Computed values

DFT (r2SCAN) run on ordered AgAlS₀.₅Te₁.₅ in C2, monoclinic, substitutional antimony impurity at the sulfur site, on 1 of 6 sublattice sites finished: net spin moment of the cell = 1 μB, largest spin moment on one atom = 0.236 μB
DFT (PBEsol) run on Bi3O4Br in P4/mmm, Ge substituting for Bi (8-fold site), 1 in 12 finished: net spin moment of the cell = 0.925 μB, largest spin moment on one atom = 0.328 μB
DFT-LDA run on Na3Ca3AlSb4 in P63mc, neutral H interstitial, 44-atom cell (remark: doubtful) finished: net spin moment of the cell = 0.001 μB, largest spin moment on one atom = 0.000 μB
DFT (PBEsol) run on AlY₂LaO₆ in Pmn2₁, orthorhombic, substitutional calcium impurity at the lanthanum site, on 1 of 4 sublattice sites finished: net spin moment of the cell = 1 μB, largest spin moment on one atom = 0.254 μB